Simulation summary

Formula & Space group & Case & Functional & Remark & Result \\
\hline
Ca2Zn3Ga4Si (calcium zinc gallium silicide) & #21 & Hg dopant on a Ga site (Hg_Ga) (site 2 of 3), sublattice concentration 1/12 & r2SCAN & - & density of states N(E) averaged over approximately EF ± 0.4 eV 0.247 states/eV per atom \\
CsCNSe(100) surface & #62 & 8.1 Å thick film & SCAN+rVV10 & - & IP 5.50 eV \\
La3Cu2BiO8 & P4mm & - & r2SCAN+rVV10 & doubtful & density of states N(E) averaged over approximately EF ± 0.4 eV 0.177 states/eV per atom \\
NiCN2 & #63 & O dopant on a N site (O_N), sublattice concentration 1/16 & PBEsol & doubtful & substitutional energy -0.99 eV \\
CuMnBiSe3 (copper manganese bismuth selenide) & #11 & (001) slab, 16.5 Å thick film & HISS & not the ground state & electron affinity (EA) 4.97 eV \\
GeO & - & Al dopant on a Ge site (Al_Ge) in a sheet, 25% Al doping & r2SCAN & doubtful & IP 4.17 eV \\
PtAuBi6 intermetallic & #12 & - & PBEsol & - & density of states N(E) averaged over approximately EF ± 0.4 eV 0.483 states/eV per atom \\
Nb5V intermetallic & #12 & Mo dopant on a Nb site (Mo_Nb) (site 3 of 3), sublattice concentration 1/20 & PBEsol & - & density of states N(E) averaged over approximately EF ± 0.4 eV 1.388 states/eV per atom \\
LaBi2AlO6 (lanthanum bismuth aluminum oxide) & #146 & neutral vacant Bi site (Vac_Bi) (site 1 of 2), 30 atoms per supercell & r2SCAN+rVV10 & - & computed width of the largest electronic gap close to EF 2.436 eV; computed energy gap between occupied and unoccupied states 0.000 eV \\
MgCd2Zn2S5 & Cm & (010) surface, 7.9 Å film & HISS+SOC & - & electron affinity (EA) 3.40 eV \\
Ag2CuTaTe4 (silver copper tantalum telluride) & #111 & - & HSE06 & - & conduction-band effective mass 1.02 m₀ \\
Mg4Pd3In intermetallic & #123 & neutral vacant In site (Vac_In), 32 atoms per supercell, pure elements as reference & PBEsol & doubtful & formation energy 0.54 eV \\
Zr2MoB6 (zirconium molybdenum boride) & #191 & Hf dopant on a Zr site (Hf_Zr), sublattice concentration 1/12 & MGGAC & - & density of states N(E) averaged over approximately EF ± 0.4 eV 0.335 states/eV per atom \\
MnB (manganese boride) & #63 & Ti dopant on a Mn site (Ti_Mn), sublattice concentration 1/12 & AM05 & - & density of states N(E) averaged over approximately EF ± 0.4 eV 0.660 states/eV per atom; DOS spin polarization near EF 23.85 %; net magnetic moment of the simulation cell (spin only) 17.05 Bohr magnetons; highest spin moment of any atom 1.654 Bohr magnetons \\
TaW intermetallic & #2 & Zr dopant on a Ta site (Zr_Ta) (site 3 of 4), sublattice concentration 1/16 & PBEsol & - & substitutional energy 0.71 eV \\
Nb2CrRu intermetallic & #123 & - & HSE06 & doubtful: it includes the strain energy of another functional's geometry & E_form -0.11 eV/atom \\
zinc-blende MgSe & - & Sb dopant on a Se site (Sb_Se), sublattice concentration 1/27 & PBEsol & - & net magnetic moment of the simulation cell (spin only) 1 Bohr magnetons; highest spin moment of any atom 0.328 Bohr magnetons \\
CrMoCN(11-20) surface & #156 & 5.6 Å thick film & HSE06 & - & density of states N(E) averaged over approximately EF ± 0.2 eV 0.385 states/eV per atom \\
Sc5As4Se & #87 & - & HISS & - & computed energy gap 0.00 eV \\
Zr10Ga6N (zirconium gallium nitride) & #162 & neutral vacant Zr site (Vac_Zr) (site 3 of 3), 34 atoms per supercell, pure elements as reference & vdW-DF-C09 & doubtful: it includes the strain energy of another functional's geometry & formation energy 4.04 eV \\
In5AlN5As & #1 & - & PBEsol+D3(BJ) & - & density of states N(E) averaged over approximately EF ± 0.4 eV 0.072 states/eV per atom \\
SrZrO3 (strontium zirconium oxide) & #62 & In dopant on a Sr site (In_Sr), sublattice concentration 1/8 & r2SCAN+D3(BJ)-ATM & - & computed width of the largest electronic gap close to EF 2.086 eV; computed energy gap between occupied and unoccupied states 0.944 eV \\
Zr2Ti2CrN5 (zirconium titanium chromium nitride) & #107 & (110) slab, 6.6 Å thick film & r2SCAN & not the ground state & surface energy 1.28 J m-2 \\
Li2CuO2 & C2/m & S substituting for O, 1 in 12 & HSE06 & - & computed energy gap between occupied and unoccupied states 2.238 eV; net magnetic moment of the simulation cell (spin only) 6 Bohr magnetons; highest spin moment of any atom 0.715 Bohr magnetons \\
Mn2GeSe4 & I-42m & (101) surface, 15.2 Å film & HSE06 & not the ground state & computed energy gap 1.76 eV \\
ScTiN & Pnma & neutral Sc-on-Ti antisite, 24-atom cell, from the pure elements & MACE-MPA-0 (machine-learned potential) & - & formation energy -0.02 eV \\
MgMnC2O6 & #148 & - & DSH & - & computed width of the largest electronic gap close to EF 8.425 eV; computed energy gap between occupied and unoccupied states 8.425 eV; highest spin moment of any atom 4.698 Bohr magnetons \\
Mn3Co intermetallic & #139 & (100) slab, 3.5 Å thick film & PBEsol & - & surface energy 3.36 J m-2 \\
YFeRuAsP & C2 & - & HISS+SOC & - & average volume per atom 15.2 Å3/atom \\
Cd3Se2Te(100) surface & #44 & 13.2 Å thick film & bond-order (force field) & - & surface energy 0.67 J m-2 \\
Pd8SnSb2 (palladium tin antimonide) & #12 & (110) slab, 7.8 Å thick film & r2SCAN & - & surface energy 1.26 J m-2 \\
Hf3SiC & #63 & - & BEEF-vdW & - & computed energy gap 0.00 eV \\